| formula | symmetry | method | IP [eV] |
|---|---|---|---|
| (10-14)-oriented CaMgO₂ surface | R-3m | r2SCAN | 4.59 |